Calculated properties

## Heusler Cu2ZrIn, structure optimized with r2SCAN
LAK + Boltzmann transport with a constant mean free path results
remark: not checked against measurements
three-axis-averaged transverse orbital Δρ/ρ(0) at Bℓ = 100 T nm (ℓ the mean free path): 0.19 %
three-axis-averaged transverse orbital Δρ/ρ(0) at Bℓ = 1000 T nm (ℓ the mean free path): 11 %
relative resistivity change from orbital motion in a longitudinal magnetic field, averaged over three axes at Bℓ = 100 T nm: 0.27 %
relative resistivity change from orbital motion in a longitudinal magnetic field, averaged over three axes at Bℓ = 1000 T nm: 14 %

## CaIrSi3 [I4mm], r2SCAN structure
LAK + Boltzmann transport with a constant mean free path results
remark: not checked against measurements
three-axis-averaged transverse orbital Δρ/ρ(0) at Bℓ = 100 T nm (ℓ the mean free path): 1.2 %
three-axis-averaged transverse orbital Δρ/ρ(0) at Bℓ = 1000 T nm (ℓ the mean free path): 34 %
relative resistivity change from orbital motion in a longitudinal magnetic field, averaged over three axes at Bℓ = 100 T nm: 0.43 %
relative resistivity change from orbital motion in a longitudinal magnetic field, averaged over three axes at Bℓ = 1000 T nm: 13 %

## Au5 K3 Pb1 [Imma], r2SCAN-relaxed structure, a < c < b
r²SCAN+SOC + Boltzmann transport with a constant mean free path results
remark: not checked against measurements
three-axis-averaged transverse orbital Δρ/ρ(0) at Bℓ = 100 T nm (ℓ the mean free path): 3.8 %
three-axis-averaged transverse orbital Δρ/ρ(0) at Bℓ = 1000 T nm (ℓ the mean free path): 100 %
relative resistivity change from orbital motion in a longitudinal magnetic field, averaged over three axes at Bℓ = 100 T nm: 2.0 %
relative resistivity change from orbital motion in a longitudinal magnetic field, averaged over three axes at Bℓ = 1000 T nm: 37 %

## Co6 Ge6 Li1 [P6/mmm], structure optimized with r2SCAN
r²SCAN+SOC + Boltzmann transport with a constant mean free path results
remark: not checked against measurements
three-axis-averaged transverse orbital Δρ/ρ(0) at Bℓ = 100 T nm (ℓ the mean free path): 2.3 %
three-axis-averaged transverse orbital Δρ/ρ(0) at Bℓ = 1000 T nm (ℓ the mean free path): 43 %
relative resistivity change from orbital motion in a longitudinal magnetic field, averaged over three axes at Bℓ = 100 T nm: 1.3 %
relative resistivity change from orbital motion in a longitudinal magnetic field, averaged over three axes at Bℓ = 1000 T nm: 26 %

## Au1 Ca1 Cd1 [Pnma], at the r2SCAN equilibrium geometry, lattice constants ordered b < a < c
r²SCAN+SOC + Boltzmann transport with a constant mean free path results
remark: not checked against measurements
three-axis-averaged transverse orbital Δρ/ρ(0) at Bℓ = 100 T nm (ℓ the mean free path): 2.8 %
three-axis-averaged transverse orbital Δρ/ρ(0) at Bℓ = 1000 T nm (ℓ the mean free path): 57 %
relative resistivity change from orbital motion in a longitudinal magnetic field, averaged over three axes at Bℓ = 100 T nm: 0.81 %
relative resistivity change from orbital motion in a longitudinal magnetic field, averaged over three axes at Bℓ = 1000 T nm: 15 %

## C1 Sn3 Zr5 [P63/mcm], structure optimized with r2SCAN
LAK + Boltzmann transport with a constant mean free path results
remark: not checked against measurements
three-axis-averaged transverse orbital Δρ/ρ(0) at Bℓ = 100 T nm (ℓ the mean free path): 2.6 %
three-axis-averaged transverse orbital Δρ/ρ(0) at Bℓ = 1000 T nm (ℓ the mean free path): 56 %
relative resistivity change from orbital motion in a longitudinal magnetic field, averaged over three axes at Bℓ = 100 T nm: 1.3 %
relative resistivity change from orbital motion in a longitudinal magnetic field, averaged over three axes at Bℓ = 1000 T nm: 17 %

## CaPtGe2 [Immm], r2SCAN structure, axes a < b < c
r²SCAN + Boltzmann transport with a constant mean free path results
remark: not checked against measurements
three-axis-averaged transverse orbital Δρ/ρ(0) at Bℓ = 100 T nm (ℓ the mean free path): 2.3 %
three-axis-averaged transverse orbital Δρ/ρ(0) at Bℓ = 1000 T nm (ℓ the mean free path): 55 %
relative resistivity change from orbital motion in a longitudinal magnetic field, averaged over three axes at Bℓ = 100 T nm: 1.3 %
relative resistivity change from orbital motion in a longitudinal magnetic field, averaged over three axes at Bℓ = 1000 T nm: 26 %

## Be17 Zr2 [R-3m], structure optimized with r2SCAN
HSE06 + Boltzmann transport with a constant mean free path results
remark: not checked against measurements
three-axis-averaged transverse orbital Δρ/ρ(0) at Bℓ = 100 T nm (ℓ the mean free path): 3.3 %
three-axis-averaged transverse orbital Δρ/ρ(0) at Bℓ = 1000 T nm (ℓ the mean free path): 66 %
relative resistivity change from orbital motion in a longitudinal magnetic field, averaged over three axes at Bℓ = 100 T nm: 1.9 %
relative resistivity change from orbital motion in a longitudinal magnetic field, averaged over three axes at Bℓ = 1000 T nm: 30 %

## Rh1 Sn1 Zr1 [P-62m], structure optimized with r2SCAN
r²SCAN+SOC + Boltzmann transport with a constant mean free path results
remark: not checked against measurements
three-axis-averaged transverse orbital Δρ/ρ(0) at Bℓ = 100 T nm (ℓ the mean free path): 0.68 %
three-axis-averaged transverse orbital Δρ/ρ(0) at Bℓ = 1000 T nm (ℓ the mean free path): 30 %
relative resistivity change from orbital motion in a longitudinal magnetic field, averaged over three axes at Bℓ = 100 T nm: 0.37 %
relative resistivity change from orbital motion in a longitudinal magnetic field, averaged over three axes at Bℓ = 1000 T nm: 11 %

## Sc3As2 [Pnma], r2SCAN structure, axes b < a < c
r²SCAN + Boltzmann transport with a constant mean free path results
remark: not checked against measurements
three-axis-averaged transverse orbital Δρ/ρ(0) at Bℓ = 100 T nm (ℓ the mean free path): 1.3 %
three-axis-averaged transverse orbital Δρ/ρ(0) at Bℓ = 1000 T nm (ℓ the mean free path): 46 %
relative resistivity change from orbital motion in a longitudinal magnetic field, averaged over three axes at Bℓ = 100 T nm: 0.47 %
relative resistivity change from orbital motion in a longitudinal magnetic field, averaged over three axes at Bℓ = 1000 T nm: 15 %

## Ni3 Si5 Y2 [Ibam], relaxed using the r2SCAN functional, c the shortest axis and b the longest
LAK + Boltzmann transport with a constant mean free path results
remark: not checked against measurements
three-axis-averaged transverse orbital Δρ/ρ(0) at Bℓ = 100 T nm (ℓ the mean free path): 4.3 %
three-axis-averaged transverse orbital Δρ/ρ(0) at Bℓ = 1000 T nm (ℓ the mean free path): 92 %
relative resistivity change from orbital motion in a longitudinal magnetic field, averaged over three axes at Bℓ = 100 T nm: 2.0 %
relative resistivity change from orbital motion in a longitudinal magnetic field, averaged over three axes at Bℓ = 1000 T nm: 34 %

## Ni7 Zr2 [C2/m], r2SCAN-relaxed structure, a < c < b
r²SCAN + Boltzmann transport with a constant mean free path results
remark: not checked against measurements
three-axis-averaged transverse orbital Δρ/ρ(0) at Bℓ = 100 T nm (ℓ the mean free path): 2.6 %
three-axis-averaged transverse orbital Δρ/ρ(0) at Bℓ = 1000 T nm (ℓ the mean free path): 61 %
relative resistivity change from orbital motion in a longitudinal magnetic field, averaged over three axes at Bℓ = 100 T nm: 1.2 %
relative resistivity change from orbital motion in a longitudinal magnetic field, averaged over three axes at Bℓ = 1000 T nm: 22 %

## Lu1 Os2 [P63/mmc], structure optimized with r2SCAN
r²SCAN+SOC + Boltzmann transport with a constant mean free path results
remark: not checked against measurements
three-axis-averaged transverse orbital Δρ/ρ(0) at Bℓ = 100 T nm (ℓ the mean free path): 1.5 %
three-axis-averaged transverse orbital Δρ/ρ(0) at Bℓ = 1000 T nm (ℓ the mean free path): 47 %
relative resistivity change from orbital motion in a longitudinal magnetic field, averaged over three axes at Bℓ = 100 T nm: 0.58 %
relative resistivity change from orbital motion in a longitudinal magnetic field, averaged over three axes at Bℓ = 1000 T nm: 16 %

## Chevrel-phase NaMo6Se8, structure optimized with r2SCAN
r²SCAN+SOC + Boltzmann transport with a constant mean free path results
remark: not checked against measurements
three-axis-averaged transverse orbital Δρ/ρ(0) at Bℓ = 100 T nm (ℓ the mean free path): 1.1 %
three-axis-averaged transverse orbital Δρ/ρ(0) at Bℓ = 1000 T nm (ℓ the mean free path): 32 %
relative resistivity change from orbital motion in a longitudinal magnetic field, averaged over three axes at Bℓ = 100 T nm: 0.65 %
relative resistivity change from orbital motion in a longitudinal magnetic field, averaged over three axes at Bℓ = 1000 T nm: 18 %

## Al5 Mo1 [P6322], structure optimized with r2SCAN
r²SCAN + Boltzmann transport with a constant mean free path results
remark: not checked against measurements
three-axis-averaged transverse orbital Δρ/ρ(0) at Bℓ = 100 T nm (ℓ the mean free path): 0.68 %
three-axis-averaged transverse orbital Δρ/ρ(0) at Bℓ = 1000 T nm (ℓ the mean free path): 21 %
relative resistivity change from orbital motion in a longitudinal magnetic field, averaged over three axes at Bℓ = 100 T nm: 0.17 %
relative resistivity change from orbital motion in a longitudinal magnetic field, averaged over three axes at Bℓ = 1000 T nm: 6.4 %

## B2 AuZn [Pm-3m], structure optimized with r2SCAN
LAK + Boltzmann transport with a constant mean free path results
remark: not checked against measurements; the lattice has imaginary phonons at 295 K in one or more functionals
three-axis-averaged transverse orbital Δρ/ρ(0) at Bℓ = 100 T nm (ℓ the mean free path): 0.38 %
three-axis-averaged transverse orbital Δρ/ρ(0) at Bℓ = 1000 T nm (ℓ the mean free path): 15 %
relative resistivity change from orbital motion in a longitudinal magnetic field, averaged over three axes at Bℓ = 100 T nm: 0.15 %
relative resistivity change from orbital motion in a longitudinal magnetic field, averaged over three axes at Bℓ = 1000 T nm: 5.9 %

## Bi2 Zr1 [Pnnm], relaxed using the r2SCAN functional, c the shortest axis and b the longest
HSE06 + Boltzmann transport with a constant mean free path results
remark: not checked against measurements; without dispersion, so weakly bound layers or chains may lie too far apart
three-axis-averaged transverse orbital Δρ/ρ(0) at Bℓ = 100 T nm (ℓ the mean free path): 5.8 %
three-axis-averaged transverse orbital Δρ/ρ(0) at Bℓ = 1000 T nm (ℓ the mean free path): 130 %
relative resistivity change from orbital motion in a longitudinal magnetic field, averaged over three axes at Bℓ = 100 T nm: 2.1 %
relative resistivity change from orbital motion in a longitudinal magnetic field, averaged over three axes at Bℓ = 1000 T nm: 19 %

## YHg [Pm-3m], r2SCAN structure
r²SCAN + Boltzmann transport with a constant mean free path results
remark: not checked against measurements
three-axis-averaged transverse orbital Δρ/ρ(0) at Bℓ = 100 T nm (ℓ the mean free path): 1.0 %
three-axis-averaged transverse orbital Δρ/ρ(0) at Bℓ = 1000 T nm (ℓ the mean free path): 23 %
relative resistivity change from orbital motion in a longitudinal magnetic field, averaged over three axes at Bℓ = 100 T nm: 0.20 %
relative resistivity change from orbital motion in a longitudinal magnetic field, averaged over three axes at Bℓ = 1000 T nm: 4.4 %

## D022 VNi3, structure optimized with r2SCAN
HSE06 + Boltzmann transport with a constant mean free path results
remark: not checked against measurements
three-axis-averaged transverse orbital Δρ/ρ(0) at Bℓ = 100 T nm (ℓ the mean free path): 0.16 %
three-axis-averaged transverse orbital Δρ/ρ(0) at Bℓ = 1000 T nm (ℓ the mean free path): 11 %
relative resistivity change from orbital motion in a longitudinal magnetic field, averaged over three axes at Bℓ = 100 T nm: 0.15 %
relative resistivity change from orbital motion in a longitudinal magnetic field, averaged over three axes at Bℓ = 1000 T nm: 11 %

## Ti2Ni-type Hf2Rh, structure optimized with r2SCAN
HSE06 + Boltzmann transport with a constant mean free path results
remark: not checked against measurements
three-axis-averaged transverse orbital Δρ/ρ(0) at Bℓ = 100 T nm (ℓ the mean free path): 2.4 %
three-axis-averaged transverse orbital Δρ/ρ(0) at Bℓ = 1000 T nm (ℓ the mean free path): 45 %
relative resistivity change from orbital motion in a longitudinal magnetic field, averaged over three axes at Bℓ = 100 T nm: 0.46 %
relative resistivity change from orbital motion in a longitudinal magnetic field, averaged over three axes at Bℓ = 1000 T nm: 5.2 %

## AuTl2 [I4/mcm], r2SCAN structure
HSE06 + Boltzmann transport with a constant mean free path results
remark: not checked against measurements
three-axis-averaged transverse orbital Δρ/ρ(0) at Bℓ = 100 T nm (ℓ the mean free path): 3.4 %
three-axis-averaged transverse orbital Δρ/ρ(0) at Bℓ = 1000 T nm (ℓ the mean free path): 80 %
relative resistivity change from orbital motion in a longitudinal magnetic field, averaged over three axes at Bℓ = 100 T nm: 1.6 %
relative resistivity change from orbital motion in a longitudinal magnetic field, averaged over three axes at Bℓ = 1000 T nm: 25 %

## Sc1 Zn2 [P63/mmc], structure optimized with r2SCAN
PBEsol + Boltzmann transport with a constant mean free path results
remark: not checked against measurements
three-axis-averaged transverse orbital Δρ/ρ(0) at Bℓ = 100 T nm (ℓ the mean free path): 4.4 %
three-axis-averaged transverse orbital Δρ/ρ(0) at Bℓ = 1000 T nm (ℓ the mean free path): 76 %
relative resistivity change from orbital motion in a longitudinal magnetic field, averaged over three axes at Bℓ = 100 T nm: 2.5 %
relative resistivity change from orbital motion in a longitudinal magnetic field, averaged over three axes at Bℓ = 1000 T nm: 34 %

## A15 Mo3Si [Pm-3n], r2SCAN structure
LAK + Boltzmann transport with a constant mean free path results
remark: not checked against measurements
three-axis-averaged transverse orbital Δρ/ρ(0) at Bℓ = 100 T nm (ℓ the mean free path): 1.9 %
three-axis-averaged transverse orbital Δρ/ρ(0) at Bℓ = 1000 T nm (ℓ the mean free path): 36 %
relative resistivity change from orbital motion in a longitudinal magnetic field, averaged over three axes at Bℓ = 100 T nm: 0.27 %
relative resistivity change from orbital motion in a longitudinal magnetic field, averaged over three axes at Bℓ = 1000 T nm: 2.8 %

## Cu1 P2 Y1 [P4/nmm], structure optimized with r2SCAN
r²SCAN + Boltzmann transport with a constant mean free path results
remark: not checked against measurements
three-axis-averaged transverse orbital Δρ/ρ(0) at Bℓ = 100 T nm (ℓ the mean free path): 0.77 %
three-axis-averaged transverse orbital Δρ/ρ(0) at Bℓ = 1000 T nm (ℓ the mean free path): 40 %
relative resistivity change from orbital motion in a longitudinal magnetic field, averaged over three axes at Bℓ = 100 T nm: 0.12 %
relative resistivity change from orbital motion in a longitudinal magnetic field, averaged over three axes at Bℓ = 1000 T nm: 1.7 %